Calculated properties

1. Ta2HfB6 in P6/mmm, on the lattice of Ta2NbB6: GGA-PBEsol electronic density of states near the Fermi level (within about 0.2 eV) 0.238 states/eV per atom
2. ZrHfSe2Te2 in P2/m: r2SCAN+rVV10+SOC electronic density of states near the Fermi level (within about 0.2 eV) 0.117 states/eV per atom
3. AgLaZnIn2 in I4mm, on the lattice of MgLaZnIn2: GGA-PBEsol electronic density of states near the Fermi level (within about 0.2 eV) 0.533 states/eV per atom, direction-averaged ω_p 4.829 eV, in-plane Drude plasma frequency 5.115 eV, unscreened plasma frequency along c 4.199 eV, product of resistivity and electron mean free path, averaged over directions 13.71 10⁻¹⁶ Ω m², basal-plane ρλ 12.48 10⁻¹⁶ Ω m²
4. AgYGaSn in Pmmm: GGA-PBEsol electronic density of states near the Fermi level (within about 0.2 eV) 0.364 states/eV per atom, mean magnitude of the group velocity on the Fermi surface 7.695 10⁵ m/s, Voigt–Reuss–Hill shear modulus 40.50 GPa, Young's modulus E in the Hill approximation 103.9 GPa, direction-averaged ω_p 5.664 eV, product of resistivity and electron mean free path, averaged over directions 13.50 10⁻¹⁶ Ω m²
5. PbCd4SeTe4 in I4/mmm: LDA electronic density of states near the Fermi level (within about 0.2 eV) 0.380 states/eV per atom
6. Al4N3As in Pmm2, on the lattice of Ga4N3As: LDA electronic density of states near the Fermi level (within about 0.2 eV) 0.100 states/eV per atom
7. Mg2CdPd3Zn2 in Immm: HSE electronic density of states near the Fermi level (within about 0.2 eV) 0.198 states/eV per atom
8. BaZnAl3 in I4mm: HISS electronic density of states near the Fermi level (within about 0.2 eV) 0.227 states/eV per atom
9. Sc2SbSe in R-3m: AM05+U electronic density of states near the Fermi level (within about 0.2 eV) 0.482 states/eV per atom, mean magnitude of the group velocity on the Fermi surface 4.851 10⁵ m/s
10. YCuMnGe2 in I-4m2, -1.5% uniaxial strain along [110]: GGA-PBEsol electronic density of states near the Fermi level (within about 0.2 eV) 0.530 states/eV per atom, spin polarization near E_F -24.11 %, max. atomic spin moment m_s 2.862 μB, E_strained − E_unstrained 1.621 meV per atom, uniaxial normal stress (compression negative) -2.116 GPa
11. WZrS2Se2 in P3m1, +0.8% biaxial strain in the (0001) plane: r2SCAN+rVV10 electronic density of states near the Fermi level (within about 0.2 eV) 0.294 states/eV per atom, E_strained − E_unstrained 1.889 meV per atom, ⟨σ_∥⟩ (tension positive) 1.713 GPa
12. NbW in Cmm2: r²SCAN electronic density of states near the Fermi level (within about 0.2 eV) 0.691 states/eV per atom, direction-averaged ω_p 6.990 eV, product of resistivity and electron mean free path, averaged over directions 7.652 10⁻¹⁶ Ω m²
13. HfZn3Ga3 in R-3m: r2SCAN+SOC electronic density of states near the Fermi level (within about 0.2 eV) 0.271 states/eV per atom
14. In2AlGaN2Sb2 in Pm: GGA-PBEsol electronic density of states near the Fermi level (within about 0.2 eV) 0.174 states/eV per atom, Voigt–Reuss–Hill shear modulus 13.86 GPa, Young's modulus E in the Hill approximation 37.65 GPa, polycrystalline Poisson's ratio ν (Hill average) 0.358, aggregate compressional wave velocity V_P 3.306 km/s, transverse elastic wave velocity in the polycrystal 1.556 km/s
15. TiRh2Al3 in P4/mmm: HISS electronic density of states near the Fermi level (within about 0.2 eV) 0.268 states/eV per atom
16. MoNi in Pmma: GGA-PBEsol electronic density of states near the Fermi level (within about 0.2 eV) 0.893 states/eV per atom
17. In2Al3N4As in R3m: GGA-PBEsol electronic density of states near the Fermi level (within about 0.2 eV) 0.112 states/eV per atom
18. Mg2Y3Zn in P-3m1: optB86b-vdW electronic density of states near the Fermi level (within about 0.2 eV) 1.183 states/eV per atom
19. NbS2 (niobium(IV) sulfide) in R3m, on the lattice of NbSe2: optB88-vdW electronic density of states near the Fermi level (within about 0.2 eV) 1.121 states/eV per atom, mean magnitude of the group velocity on the Fermi surface 1.716 10⁵ m/s
20. WS (tungsten monosulfide) in I4_1md: optB86b-vdW electronic density of states near the Fermi level (within about 0.2 eV) 0.693 states/eV per atom, mean magnitude of the group velocity on the Fermi surface 4.364 10⁵ m/s
21. Fe6ZnGe in P4/mmm, +1.6% biaxial strain in the (001) plane, other dimensions held: AM05 electronic density of states near the Fermi level (within about 0.2 eV) 0.498 states/eV per atom, spin polarization near E_F -49.29 %, max. atomic spin moment m_s 2.473 μB
22. SbGaSe2Te in Cm: rev-vdW-DF2 electronic density of states near the Fermi level (within about 0.2 eV) 0.089 states/eV per atom
23. AuBiTe2 in R-3m, on the lattice of InBiTe2: GAM electronic density of states near the Fermi level (within about 0.2 eV) 0.471 states/eV per atom, mean magnitude of the group velocity on the Fermi surface 3.682 10⁵ m/s
24. Ti4LiAg in P4/mmm: AM05 electronic density of states near the Fermi level (within about 0.2 eV) 0.810 states/eV per atom